zinc oxide ZnO [F4̄3m, cubic], -2% biaxial strain in the (111) plane
functional: DFT (PBE)
strain energy: 8.300 meV/atom
mean biaxial stress (tension positive): -4.681 GPa

ordered NiGe₀.₆₂₅Si₀.₃₇₅ [Pm, monoclinic], +1.5% shear strain between [100] and [010]
functional: SevenNet-0 (machine-learned potential)
strain energy: 0.571 meV/atom
τ: 0.935 GPa